r2SCAN+rVV10 run on orthorhombic PbGdAuTe3 in Cmcm, 197Au Mössbauer spectrum finished: quadrupole splitting (QS) at the Au site = 0.68 mm/s, Au-site Vzz = 5.85 ×10²¹ V/m², η of the EFG at Au = 0.75
r2SCAN + SOC run on tetragonal LiRuCl2F4 in P-421m finished: MAE density = -0.20 MJ/m³, E_MCA = -0.15 meV per magnetic atom
DFT (r2SCAN) run on CuAl3As2Se2 in P-4m2 finished: max. EO coefficient rij = 0.62 pm/V, largest product of the cubed refractive index and the Pockels coefficient = 13.1 pm/V, maximum n³r/ε with ε along the applied field = 1.35 pm/V
DFT (r2SCAN) run on monoclinic CaY3Ir in P21/m finished: η of the EFG at Ca = 0.15, Ir-site Vzz = -23.4 ×10²¹ V/m², η of the EFG at Ir = 0.51
r2SCAN + SOC run on Cs3Mn2Br7 in I4/mmm finished: local orbital moment on Mn for spin quantisation along the c axis = 0.013 μB, m_orb(Mn) for M ∥ [1 −1 0] = 0.014 μB
HSE06 + SOC run on rhombohedral Ba7Pd(BO3)6 in R-3, valence-band holes (remark: The holes are so heavy that they may hop rather than move in bands, which the calculation assumes) finished: thermoelectric power (TEP) at 300 K with doping of 1e+18 per cubic centimetre = 755 μV/K, thermoelectric power (TEP) at 300 K with doping of 1e+19 per cubic centimetre = 556 μV/K, thermoelectric power (TEP) at 300 K with doping of 1e+20 per cubic centimetre = 357 μV/K, thermoelectric power (TEP) at 300 K with doping of 1e+21 per cubic centimetre = 154 μV/K
r2SCAN+rVV10 run on orthorhombic TlCe2Se6 in Immm finished: average Bader charge of Tl = 0.62 e, average Bader charge of Ce = 1.81 e, average Bader charge of Se = -0.71 e
DFT (r2SCAN) run on Pd2AuBi in P4/mmm, 197Au Mössbauer spectrum finished: quadrupole splitting (QS) at the Au site = 0.89 mm/s, Au-site Vzz = 8.39 ×10²¹ V/m², η of the EFG at Au = 0.00
r2SCAN+rVV10 with HSE06 band edges run on NbAs (001) [I41md] deposited on AgTcO4 (001) [I41/a] (remark: this method failed a lab check: a barrier's change between two metals on one substrate) finished: n-type Schottky barrier = 0.11 eV
r2SCAN with HSE06 band edges run on tetragonal Ba3In2O6 in I4/mmm, F_O center, site 4e at 0 0 0.3, in the growth that favours it most (remark: further charges may be stable) finished: defect formation enthalpy with the Fermi energy at midgap = -0.40 eV
r2SCAN+rVV10 run on (NH4)2HgCl4·H2O in Pbam finished: Hg-site Vzz = -33.9 ×10²¹ V/m², η of the EFG at Hg = 0.05, magnitude of CQ(Hg) = 317 MHz, frequency of the uppermost Hg NQR line = 159 MHz
r2SCAN with HSE06 band edges run on rhombohedral Sr3InRhO6 in R-3c, Fe_Rh center, in the growth that favours it most finished: ΔEf(q = -1) with the Fermi energy at the VBM = 3.11 eV
DFT (r2SCAN) run on hexagonal ScMgAu2Si2 in P-6m2, 197Au Mössbauer spectrum finished: quadrupole splitting (QS) at the Au site = 0.72 mm/s, Au-site Vzz = 6.76 ×10²¹ V/m², η of the EFG at Au = 0.00
DFT (r2SCAN) run on orthorhombic Cu2V2O7 in Fdd2, at 300 K finished: phonon thermal conductivity along the a axis = 1.6 W/m-K, lattice thermal conductivity along the b axis = 1.3 W/m-K, κL,c = 2.1 W/m-K
r2SCAN + SOC run on rhombohedral MnFe6Co in R-3m finished: MAE density = -0.22 MJ/m³, E_MCA = -0.016 meV per magnetic atom
r2SCAN + SOC run on tetragonal MnGaNbO6 in P42nm finished: local orbital moment on Mn for spin quantisation along the c axis = -0.015 μB, mL(Mn) with spins along the a direction = -0.016 μB
DFT (r2SCAN) run on Ca5Ag in C2/m finished: resistivity–mean free path product along the worst axis = 34.1 ×10⁻¹⁶ Ω m²
DFT (r2SCAN) run on tetragonal LaSbO in I4/mmm finished: luminous transmittance of a 10 nm thick film = 56 %
DFT (r2SCAN) run on orthorhombic La4ZnN2 in Cmcm finished: resistivity–mean free path product along the worst axis = 76.0 ×10⁻¹⁶ Ω m²
r2SCAN+rVV10 with HSE06 band edges run on TaN (10-10) [P-62m] deposited on KMnF3 (111) [Pm-3m] (remark: this method failed a lab check: a barrier's change between two metals on one substrate) finished: n-type Schottky barrier = 2.26 eV, p-type Schottky barrier = 2.81 eV
r2SCAN+U run on triclinic Eu(H2PO4)2·H2O in P-1 finished: ΘCW = -0.28 K
DFT (r2SCAN) run on tetragonal NiPt2Au in P4/mmm finished: Au-site Vzz = 0.05 ×10²¹ V/m², η of the EFG at Au = 0.00, magnitude of CQ(Au) = 0.611 MHz, frequency of the uppermost Au NQR line = 0.305 MHz
DFT (r2SCAN) run on orthorhombic LaPdPt2Ga2 in Cmmm finished: Pt-site Vzz = -5.54 ×10²¹ V/m², η of the EFG at Pt = 0.12
r2SCAN + SOC run on monoclinic Rb2KVF6 in C2/m finished: μ_orb of V (spins ∥ b) = -0.036 μB, m_orb(V) for M ∥ [201] = -0.037 μB